First-principles data

When RhCl(CO)$_{2}$ + H$_{2}$S → RhH(SH)Cl(CO)$_{2}$ (gas phase, oxidative addition) is calculated with transition-state theory with Eckart tunneling on ωB97M-V//ωB97X-D3(BJ) (remark: this method missed its lab check on rates; overstated, as the saddle lies below the reactants; may be far slower at low pressure), the log10(k$_{∞}$/k$_{coll}$) at 100 °C is -1.3, the log10(k$_{∞}$/k$_{coll}$) at 200 °C is -2.0, the log10(k$_{∞}$/k$_{coll}$) at 300 °C is -2.4 and the log10(k$_{∞}$/k$_{coll}$) at 400 °C is -2.7.

When W(NtBu)2(NMe2)2 adsorbed on bare GaN(10-10) (undissociated, 0.55 molecules/nm²) is calculated with r2SCAN+rVV10 (remark: not checked against measurements), the E$_{slab}$+ads − E$_{slab}$ − E$_{ads}$,free is -4.15 eV.

When an O atom (bonded to 2 Ga and 1 Zn; 3.60 Å from the defect) at an O vacancy holding two H (charge 0; as two H on metals; the missing O was bonded to 3 Ga; nearest metals Ga at 1.7 Å, Ga at 1.9 Å, Ga at 2.1 Å, Zn at 2.9 Å and Ga at 3.0 Å) in amorphous gallium zinc oxide with an atomic Ga:Zn ratio of 5:1 is calculated with r2SCAN (remark: such values missed their lab check; a learned potential made the glass), the ¹⁷O quadrupole coupling constant (C_Q) is 5.58 MHz and the EFG tensor asymmetry is 0.46.

When the encounter complex of HfCl$_{4}$ and CH$_{3}$C(O)OH in the gas-phase protolysis yielding Hf(CH$_{3}$C(O)O)Cl$_{3}$ and HCl (in the singlet electronic state) is calculated with PW6B95-D3(BJ)//ωB97X-D3(BJ) (remark: not checked against measurements), the H(298 K) − ΣH(free reactants, 298 K) is -84.6 kJ/mol.